DFT results

compound  space group  case  theory  result  expt.
ScB4P5  R3m  -  LDA  mean density of states in a window of roughly ±0.2 eV centred on EF 0.340 states/eV per atom  -
CdMgGe2O6  R3  -  MACE-MPA-0 (machine-learned potential)  ΔHf -1.92 eV/atom  -
wurtzite BN  -  -3% uniaxial strain along [0001]  LDA  cell length a 2.528 Å; c 4.050 Å; D_calc 3.677 g/cm^3; nearest-neighbor distance averaged over all atoms 1.521 Å; shortest center-to-vertex distance in the B coordination polyhedron 1.521 Å; first-shell B bond distance (max.) 1.544 Å  unstrained BN (wurtzite, P63mc): a = 2.55 Å (300 K), density = 3.48 g/cm³ (300 K)
Ti4PtPd3Si8  Pm  +1.2% shear strain between [010] and [001]  PET-MAD-S 1.6 (machine-learned potential)  elastic strain energy 0.348 meV/atom; τ_shear 0.637 GPa  -
Hf2ZrSe6  P-31m, no. 162  at 3 GPa  PBE+D3(BJ)  cell length a 6.343 Å; c 5.844 Å; D_calc 7.519 g/cm^3; nearest-neighbor distance averaged over all atoms 2.648 Å; shortest center-to-vertex distance in the Zr coordination polyhedron 2.664 Å; first-shell Zr bond distance (max.) 2.664 Å  -
Hf4CN2  Cmme  -  PW91  V/N 13.8 Å^3/atom  -
simple cubic Bi  Pm-3m  -  GGA-PBE  mean density of states in a window of roughly ±0.2 eV centred on EF 0.551 states/eV per atom; average electron speed at the Fermi level 17.01 10⁵ m/s  -
ordered TiGa0.5Al0.5  P4/mmm, no. 123  +1.5% uniaxial strain along [110]  MACE-MPA-0 (machine-learned potential)  V/N 16.0 Å^3/atom  -
LaRhSi3  I4mm, no. 107  -  SevenNet-0 (machine-learned potential)  ΔHf -0.85 eV/atom  -
ordered Ga0.5Al0.5N  P3m1, no. 156  +1.2% uniaxial strain along [1-100]  GGA-PBE  average strain perpendicular to the loading direction -0.276 %  -
La3AlB  Pm-3m  -  GGA-PBE  bulk modulus 45 GPa  -
CsPbCl2Br  P4/mmm  -2.4% biaxial strain in the (100) plane  PBEsol+D3(BJ)  V/N 34.5 Å^3/atom  -